Relaxed structures from a DFT study of the aqueous cleavage of the W-O bond of WO2(OH)-OWO2OH (a cluster model of WO3) by NH3; 3 further explicit waters

They can include metastable forms and fragments. Learned potentials proposed many of the starting structures.

An intermediate (11 H, 1 N, 10 O and 2 W atoms, singlet), relaxed in B3LYP-D4 in a continuum of water:
24
pbc="F F F"
O 1.31 0.888 3.039
W 0.243 -0.171 2.17
O 0.649 1.067 -3.261
O 0.948 -1.754 2.34
O 0.8 0.248 0.387
W 0.731 1.107 -1.326
O -0.726 2.043 -0.964
O 2.036 2.241 -1.187
O -0.657 -0.767 -1.67
N 2.235 -0.636 -1.722
O -1.252 1.462 1.586
O -1.463 -1.37 0.853
O -1.152 -0.412 3.505
H -1.024 -1.062 -0.8
H -1.423 -0.604 -2.243
H -1.183 1.761 0.637
H 1.744 -1.516 -1.902
H 2.847 -0.799 -0.918
H -2.192 1.299 1.763
H -2.363 -1.042 1.024
H -1.485 -2.315 1.078
H 0.117 0.414 -3.74
H -1.576 0.375 3.882
H 2.835 -0.458 -2.531

The products' complex (11 H, 1 N, 10 O and 2 W atoms, singlet), relaxed in B3LYP-D4 in a continuum of water:
24
pbc="F F F"
O -1.253 -1.097 -4.18
W -1.021 -1.431 -2.495
O -1.981 -3.1 -2.421
O 2.208 2.316 0.7
O -1.825 -0.12 -1.663
W 1.403 0.619 1.156
O -0.177 1.598 -0.271
O 1.959 -0.353 -0.203
O 2.418 0.166 2.483
N 0.164 1.989 2.576
O -0.169 -0.518 1.474
O -0.627 -2.345 -0.381
O 0.846 -1.261 -2.388
H 0.737 2.75 2.951
H -0.935 -0.251 2.003
H -0.623 2.427 2.089
H -0.77 0.978 -0.761
H -0.223 1.493 3.384
H 0.198 2.2 -0.934
H -1.349 -2.916 -0.076
H -0.479 -1.669 0.343
H -2.407 -3.38 -3.247
H 2.619 2.844 1.401
H 1.286 -0.941 -1.54

The reactants' complex (11 H, 1 N, 10 O and 2 W atoms, singlet), relaxed in B3LYP-D4 in a continuum of water:
24
pbc="F F F"
O 2.865 -1.801 0.18
W 1.201 -1.363 -0.014
O 0.455 -3.048 0.576
O 0.923 -1.48 -1.736
O 1.329 0.574 0.096
W 0.522 2.272 0.034
O 1.735 3.489 -0.339
O -0.73 2.294 -1.222
O -0.228 2.662 1.593
N -0.421 0.442 -3.284
O 1.073 -0.962 2.27
O -1.092 -0.852 0.185
O -1.232 0.36 2.591
H -0.99 1.293 2.363
H -0.582 1.205 -2.584
H 0.148 0.794 -4.061
H 0.08 -0.338 -2.802
H -1.318 0.104 -3.649
H 0.249 -0.48 2.55
H 1.082 -1.786 2.782
H -1.378 -0.209 -0.485
H -1.326 -0.441 1.057
H -1.854 0.387 3.333
H -0.513 -3.117 0.566
